At the hybrid DFT (HSE06) level, silver selenide [#57] shows a calculated direct band gap of 1.73 eV. In experiments on Ag2Se (β, orthorhombic, P212121), the band gap is 0.15 eV (bulk).
At the DFT (PBE) level, the lithium strontium nickel nitride Li$_5$Sr$_2$Ni$_2$N$_4$ [#139] shows a theoretical density of 3.08 g/cm3, an energy above the lowest-energy combination of other phases of 25 meV/atom, a cohesive energy of 3.66 eV per atom and a N(E$_F$) of 0.25 per eV per atom.